Calculated properties

* BaGa4Al3 (P4/mmm): r²SCAN formation energy -0.3 eV per atom
* Ba2Si3O8 (P2_1/c): vdW-DF2 (remark: doubtful: it includes the strain energy of another functional's geometry) formation energy -3.2 eV per atom; vs lab value: formation enthalpy -1000.2 kcal/mol (298 K)
* Zr2HfS3Se3 (Cm): PET-MAD-S 1.6 (machine-learned potential) (remark: doubtful: it includes the strain energy of another functional's geometry) formation energy -1.7 eV per atom
* Co2ZrY (P4/mmm): HSE06 (remark: doubtful: it includes the strain energy of another functional's geometry) formation energy -0.4 eV per atom
* NbScGe (I4/mmm): PBEsol formation energy -0.7 eV per atom
* Ta2ZrN4 (Cmcm): r2SCAN+D3(BJ) formation energy -1.5 eV per atom
* TiZrHfSe6 (Cm): LDA (remark: doubtful: it includes the strain energy of another functional's geometry) formation energy -1.3 eV per atom
* YZr2N3 (P-3m1): LDA (remark: doubtful: it includes the strain energy of another functional's geometry) formation energy -2.4 eV per atom
* ZrCrB (P4/nmm): r²SCAN formation energy -0.4 eV per atom
* PtWNb6 (I4/mmm): PBEsol formation energy -0.2 eV per atom
* Bi4O7 (P-1): PBEsol+D3 (remark: doubtful: it includes the strain energy of another functional's geometry) formation energy -1.2 eV per atom
* SnInY (P3m1): PBEsol formation energy -0.5 eV per atom
* half-Heusler HfRhAs (F-43m): GAM formation energy -0.5 eV per atom
* Cs2Pb2I3Br3 (Pmc21): mBEEF (remark: doubtful: it includes the strain energy of another functional's geometry) formation energy -1.4 eV per atom
* IrO2 (Pa-3): LDA (remark: doubtful: it includes the strain energy of another functional's geometry) formation energy -1.2 eV per atom; vs lab value: IrO2 (P42/mnm): formation enthalpy -250 kJ/mol
* BiSc2LiO6 (R3): AM05 (remark: doubtful: it includes the strain energy of another functional's geometry) formation energy -2.3 eV per atom
* GeO2 (Pnma): HSE06 formation energy -1.7 eV per atom; vs lab value: GeO2 (phase not stated): formation enthalpy -580 kJ/mol (298 K)
* Ag3K2RbC6 (C2/m): MACE-MPA-0 (machine-learned potential) formation energy 0.3 eV per atom
* Tl2PdBr6 (Fm-3m): PET-MAD-S 1.6 (machine-learned potential) formation energy -0.8 eV per atom
* ordered Hf0.75Ti0.25S2 (R-3m): PET-OMat-S+D3(BJ) (machine-learned potential) formation energy -1.6 eV per atom
* PbAl2SnO6 (Amm2): HSE06 (remark: doubtful: it includes the strain energy of another functional's geometry) formation energy -2.1 eV per atom
* NbLu2LaO7 (Cmcm): HSE06 formation energy -3.5 eV per atom
* Co10MoCrW2Ti2 (Imm2): PBEsol formation energy -0.1 eV per atom
* ordered Ag2CdGeSe0.5S0.5Te3 (Pm): PBEsol formation energy -0.1 eV per atom